{"formula": "alpha-Al2O3", "case": "H_i–Mg_Al center, in the q = 0 charge state", "xc": "r2SCAN", "Bader charge of one Al atom 2.7 Å from the defect center [e]": 2.51, "Bader charge of one O atom 2.8 Å from the defect center [e]": -1.65, "Bader charge of one O atom 2.9 Å from the defect center [e]": -1.67, "Bader charge of one Al atom 2.9 Å from the defect center [e]": 2.51, "Bader charge of one Al atom 3.6 Å from the defect center [e]": 2.51, "Bader charge of one O atom 3.6 Å from the defect center [e]": -1.67}
{"formula": "AlN(10-10) surface with every topmost Al capped by one NH2 and every topmost N by one H", "case": "Al atom (in AlBr2; bonded to 2 Br, and to 3 N of the surface) of the adsorbed product of the step N-H* + AlBr3 → N-AlBr2* + HBr, adsorbed at an areal density of 1.08/nm²", "xc": "r2SCAN on r2SCAN+rVV10 geometries", "remark": "the product may have lower forms", "Q_Bader of Al (ground state) [e]": 2.38, "Bader atomic charge q(Al) in the core-hole final state, hole charge counted [e]": 2.42, "adsorbate Bader electron gain in the core-hole state (overstates charge transfer)": 0.49}